First-principles data

Calculations on a-As$_{40}$Se$_{35}$Sb$_{25}$ with r2SCAN with HSE06's shift (remark: a learned potential made the glass) yield a refractive index at 1550 nm of 3.686.